[HISS] N_O-H complex near the amorphous Al2O3/bixbyite In2O3(001) interface, 7.2 Å into the bixbyite In2O3 from interface 1 (remark: one site in one model; a metastable level in HSE06; the passivant doesn't stay bonded at the defect; an unsure charge correction; the same calculation in HSE06 missed its lab check): transition level above valence band of bixbyite In2O3 (+4/+3) = 1.81 eV